Calculated properties

crystal & system & theory & remark & result \\
\hline
Mo self-diffusion along the Σ13 (510)[001] symmetric tilt grain boundary in bcc Mo & - & RPBE & the same calculation in r2SCAN missed its lab check; may depend on the cell's width & Mo self-interstitial E$_{m}$ ∥ [1-50] 2.12 eV \\
Mo self-diffusion along the coincidence interface of Mo(110) with bcc Ta(110) & 9:8 lattice match, 19.5° rotation, strains of 1.1% and 1.1% in Ta & RPBE & the same calculation in r2SCAN missed its lab check; an idealized interface; metastable, as the host can rebuild around the defect; the defect probably lies lower away from the interface; an atom of the conductor has entered the other material & Mo self-interstitial E$_{m}$ ∥ [-111] 0.20 eV; Mo self-interstitial E$_{m}$ ∥ [1-12] 0.20 eV \\